{"formula": "thermal ALD of RhAl on Al/Rh-terminated RhAl(110) from [RhCl(CO)2]2, then AlH3(N(CH3)3)", "case": "doses: 10 Pa for 2 s then 100 Pa for 10 s, with 5 s purges", "xc": "a mean-field microkinetic model on r2SCAN+rVV10//rev-vdW-DF2 (worse than guessing on published processes)", "remark": "this model missed its lab check; growth from the precursor alone may be false; the model has no sink for the precursor's carbon, so any that stays limits growth; no growth of RhAl; that may be false, as this functional puts deposition too far uphill; the cycles swing, perhaps falsely, and their mean is taken", "net Rh growth per cycle (100 °C) [atoms/nm²]": 0.023}
{"formula": "Rh thermal ALD on Rh(211) with Rh(acac)(COD) as the precursor and SiH4 as the co-reactant", "case": "doses: 10 Pa for 2 s then 100 Pa for 10 s, with 5 s purges, acac: acetylacetonate, cod: 1,5-cyclooctadiene", "xc": "a mean-field microkinetic model on r2SCAN+rVV10//rev-vdW-DF2 (worse than guessing on published processes)", "remark": "this model missed its lab check; every site acts as a step edge in the model; the precursor already loosens a ligand as it lands; the model has no sink for the precursor's carbon, so any that stays limits growth; saturation is unsure, as dense layers rebuild the surface; the slab's lower magnetic state isn't used; no growth of Rh, with solid Si favoured; that may be false, as this functional puts deposition too far uphill", "net Rh growth per cycle (100 °C) [atoms/nm²]": 0.00, "net Rh growth per cycle (200 °C) [atoms/nm²]": 0.00, "net Rh growth per cycle (300 °C) [atoms/nm²]": 0.00, "net Rh growth per cycle (400 °C) [atoms/nm²]": 0.00}